Calculated properties

ordered Cd0.25Zn0.75Te (P3m1) was studied in DFT (PBE), where its calculated maximum gap around the Fermi energy equals 0.990 eV and its calculated gap between the highest occupied and lowest unoccupied levels equals 0.990 eV.